Simulation summary

pristine Cu(110) slab, band of the umbrella of CH3 bonded to Si (3 modes per cell) at the reacting site after the step SiMe3(NMe2) → SiMe3* + NMe2*, 1.1 nm² per periodic cell / DFT (PBEsol) (remark: such values missed their lab check in r2SCAN+rVV10; the product may have lower forms) / intensity-weighted harmonic frequency ΣI_iω_i/ΣI_i: 1182 1/cm
monoclinic ZrO2, space group P21/c, with Si on 3.12% and Ti on 3.12% of cation sites, σ = 0, single SQS configuration, Zr30SiTiO64 / DFT-LDA (remark: not checked against measurements) / calculated band gap Eg (counting any defect levels): 3.10 eV
reactant complex of the gas-phase addition W((CH3)3CN)2(N(CH3)2)2 + N2H4 → W((CH3)3CNH)((CH3)3CN)(N(CH3)2)2(NH2NH), multiplicity = 1 / PBE0-D3(BJ)//ωB97X-D3(BJ) (remark: not checked against measurements) / H_rel (298 K, separated reactants as zero): -23.6 kJ/mol
vacancy of In beside an adatom of H in free-standing monolayer InSe / r2SCAN+rVV10 + spin-orbit coupling (remark: a lower state was found; such values missed their lab check) / (0/2+) defect level above the top of the valence band: -0.10 eV / (0/2+) defect level below the bottom of the conduction band: 2.15 eV / position of the +2/0 defect transition level relative to E_vac: -6.34 eV
initially bare Si(100), with buckled dimers (p(2×2)), after adding 13.5 F per nm², one impact of a neutral 25 eV He atom, incident along the normal, on a line that passes 0.72 Å from F 1.0 Å above the top and 1.81 Å from Si 0.2 Å below the top, slab at 0 K / r2SCAN molecular dynamics (remark: not checked against measurements; one trajectory, not a mean) / number of the slab's bonds left broken between the atoms that remain, after relaxing: 0.00 / newly formed bond count in the slab among the atoms that remain, after relaxation: 0.00
monoclinic zirconium dioxide, oxygen-site vacancy complexed with a chlorine dopant on an oxygen site, charge 0, spin 1/2, on the O site with 3 Zr at a mean 2.09 Å and the O site with 3 Zr at a mean 2.09 Å, about C1 symmetry, nucleus: Zr with 7 O at 2.07 to 2.27 Å, 3.09 Å from the atom with the most spin / hybrid DFT (HSE06) (remark: hardly checked against measurements for such a metal; much of the isotropic part may be the PAW potential's error; the isotropic part is numerically unsure by about 3 MHz; the orbital term is left out, and may be large; the isotropic part lacks core polarization) / isotropic ⁹¹Zr HFCC: 27.8 MHz
Si-substituted cubic BN (F-43m) ([Si] = 2.7×10²¹ cm⁻³, 3.12% of N sites), ordered neutral dopants, r2SCAN lattice parameters of the pristine host, site symmetry 3m, spin-orbit coupling neglected / DFT (r2SCAN) (remark: not checked against measurements; another form is close in energy, and other methods may prefer it) / total moment μ_tot per dopant: 1 Bohr magnetons / local magnetic moment of Si: 0.21 Bohr magnetons / local magnetic moment on the neighbors of Si: 0.29 Bohr magnetons
Al7BN8 [Cm], interstitial nickel atom, ordered alloy / DD-RSH-CAM / shortest Ni–N bond length, q = +2: 1.92 angstrom / shortest Ni–B bond length, q = +1: 1.89 angstrom / shortest Ni–B bond length, q = 0: 1.85 angstrom / shortest Ni–B bond length, q = -1: 1.93 angstrom / shortest Ni–B bond length, q = -2: 1.99 angstrom
initially bare Mo(211), after adsorbing 16.5 S per nm², 0.97 nm² cell / rev-vdW-DF2//r2SCAN+rVV10 (remark: a rebuilt layer, which a real surface needn't reach; r2SCAN+rVV10 missed its lab check on level shifts; r2SCAN+rVV10's magnetism here may be an artefact) / Φ: 5.34 eV / change in surface work function compared with the surface before modification: 0.99 eV
layer of adsorbed NH2 on aluminum-terminated NiAl (100), slab cell with a surface area of 1.0 nm² / RPBE//rev-vdW-DF2 (remark: not checked against measurements; a forced packing, past saturation) / mean energy of formation per adsorbate from NH3(g) and H2(g) at 16.1 per nm²: 0.41 eV
sinoite (disilicon dinitride oxide), titanium dopant on a silicon site, spin state with total moment 1 μB for defect charge -1 and 2 μB for defect charge -2 / HISS (remark: one charge is never the lowest (negative U); such values missed their lab check) / E_rel (q = -1, from the q = -2 geometry): 1.00 eV / Huang–Rhys factor in charge state -1, starting from the geometry of charge state -2: 17 / effective phonon energy ħΩ in charge state -1, along the -1/-2 configuration coordinate: 48 meV / E_rel (q = -2, from the q = -1 geometry): 0.93 eV / Huang–Rhys factor in charge state -2, starting from the geometry of charge state -1: 17 / effective phonon energy ħΩ in charge state -2, along the -1/-2 configuration coordinate: 44 meV
purple plague (AuAl2) [Fm-3m], vacancy-mediated cobalt diffusion, on the Al sublattice, in a pair with one Al vacancy / RPBE on r2SCAN geometries (remark: the same calculation in r2SCAN missed its lab check) / diffusion activation energy at constant vacancy concentration: 0.58 eV
HZO (HfZrO4) [Pc], rhodium dopant on a hafnium site, M_tot = 1 μ_B at q = -2, M_tot = 0 μ_B at q = -3, metastable state at q = -2 / DD-r2SCAN (remark: the host also self-traps holes; such values missed their lab check) / emission FWHM at 0 K for hole capture in charge state -3: 0.51 eV
wurtzite ZnO [P63mc], Mg on Zn's site next to interstitial Li, charge +1, Cs symmetry, local vibrational mode: the 2nd highest of 5 / RPBE at r2SCAN's lattice (remark: its lab check passed, but had no case like this; may lie within the host's longitudinal optical band) / vibrational frequency in the harmonic approximation: 585 1/cm
gaseous BF, name: boron monofluoride / G0W0@ωB97X-D3(BJ)//ωB97X-D3(BJ) (remark: not checked against measurements) / IE of occupied level 3, numbered from the top with degenerate levels merged: 21.4 eV / IE of occupied level 4, numbered from the top with degenerate levels merged: 40.4 eV
Rh(CH2CHCH2)(CO)2* → Rh(CO)2* + CH2CHCH2* step on MnP-type RhSi(011) (setting b < a < c) with Si termination and 12.6 Si atoms nm⁻² of precoverage, slab cell with a surface area of 1.58 nm² / harmonic transition-state theory on rev-vdW-DF2 (remark: this method missed its lab check on clean surfaces' barriers; the search may have missed a lower arrangement of the layer; may be too fast, as any rise to the separated fragments isn't counted) / log10 γ at 300 °C, γ = reaction probability per gas-surface collision: 0.0